Computed values

crystal & space group & case & method & result & measured \\
\hline
VRuO4 & Cmmm & +2% biaxial strain in the (001) plane & GGA-PBEsol & theoretical band-gap energy 0.00 eV & - \\
YSc3AlN5 & Imm2 & - & GGA-PBEsol & theoretical lowest direct bandgap 0.688 eV & - \\
rock-salt BaSe & Fm-3m & at 1 GPa & GW (G₀W₀@PBE) & theoretical band-gap energy 2.93 eV & BaSe (NaCl structure, Fm-3m) at ambient pressure: band gap = 3.42 eV (2 K, indirect, X-Gamma) \\
Cu4In3AlO8 & P2/m & -0.5% uniaxial strain along [001] & r²SCAN & E(ε) − E(0) 0.263 meV/atom; uniaxial stress σ (positive in tension) -1.244 GPa & - \\